First-principles data

Y$_2$TiAu$_6$ [P6/mmm, no. 191]
functional: LDA
remark: doubtful: it includes the strain energy of another functional's geometry
enthalpy of formation: -0.56 eV/atom

ordered Cd$_{0.5}$Mg$_{0.5}$O [I$\bar{4}$2d, no. 122]
functional: r2SCAN
enthalpy of formation: -2.04 eV/atom

Sr$_2$TeI$_2$ [R$\bar{3}$m, no. 166]
functional: SevenNet-0+D3(BJ) (machine-learned potential)
enthalpy of formation: -1.94 eV/atom

Cd$_2$InBiO$_6$ [R3, no. 146]
functional: HSE06
enthalpy of formation: -1.14 eV/atom

CoPtNi$_2$Si$_4$ [I4mm, no. 107]
functional: r2SCAN
enthalpy of formation: -0.27 eV/atom

K$_2$Ru$_4$As$_3$P [Amm2, no. 38]
functional: PBEsol
enthalpy of formation: -0.43 eV/atom

ThSnTe3 [P21/m]
functional: SCAN
enthalpy of formation: -0.87 eV/atom

Li$_2$HgSiSSe$_3$ [Cm, no. 8]
functional: HSE06
enthalpy of formation: -0.87 eV/atom

BaCdSb$_2$ [P4/nmm, no. 129]
functional: PBEsol
enthalpy of formation: -0.64 eV/atom

Ca2AlGaN2 [P4mm]
functional: HSE06
remark: doubtful: it includes the strain energy of another functional's geometry
enthalpy of formation: -0.78 eV/atom

Ir$_5$NiSe$_8$ [F$\bar{4}$3m, no. 216]
functional: PBEsol
enthalpy of formation: -0.20 eV/atom

La$_2$Co$_3$Ga [R$\bar{3}$m, no. 166]
functional: BEEF-vdW
remark: doubtful: it includes the strain energy of another functional's geometry
enthalpy of formation: -0.18 eV/atom

Mn$_5$PtPdNi$_3$ [Amm2, no. 38]
functional: HSE06
remark: doubtful: it includes the strain energy of another functional's geometry
enthalpy of formation: -0.46 eV/atom

MgTaCu$_4$ [F$\bar{4}$3m, no. 216]
functional: RPA@r2SCAN
enthalpy of formation: 0.13 eV/atom

ZrTiSiGe [Pmmm, no. 47]
functional: revTPSS
enthalpy of formation: -0.63 eV/atom

Cs$_2$HfF$_4$Cl$_2$ [C2/m, no. 12]
functional: r2SCAN
enthalpy of formation: -3.27 eV/atom

Pb$_6$Se$_5$ [C2/m, no. 12]
functional: HSE06
remark: doubtful: it includes the strain energy of another functional's geometry
enthalpy of formation: -0.45 eV/atom

Ga$_4$BNP$_4$ [R3m, no. 160]
functional: r2SCAN
enthalpy of formation: -0.29 eV/atom

Ru$_3$Pt [I4/mmm, no. 139]
functional: PET-OMat-S (machine-learned potential)
enthalpy of formation: 0.06 eV/atom

Cr$_2$Hf$_2$C$_3$ [R3m, no. 160]
functional: SCAN
remark: doubtful: it includes the strain energy of another functional's geometry
enthalpy of formation: -0.41 eV/atom

C7H3F2As [P21/m]
functional: PET-MAD-S 1.6+D3(BJ) (machine-learned potential)
remark: doubtful: it relaxed to a cell whose proportions differ from the given one's by over 8%
enthalpy of formation: -0.11 eV/atom

Fe$_3$Cu$_2$ [R$\bar{3}$m, no. 166]
functional: r2SCAN
remark: not the ground state; doubtful
enthalpy of formation: 0.11 eV/atom

Co$_5$Ru$_4$ [I4/mmm, no. 139]
functional: PET-OMat-S (machine-learned potential)
enthalpy of formation: 0.16 eV/atom

CrTi2NbN4 [R3m]
functional: RPA@PBEsol
remark: doubtful: it includes the strain energy of another functional's geometry
enthalpy of formation: -1.24 eV/atom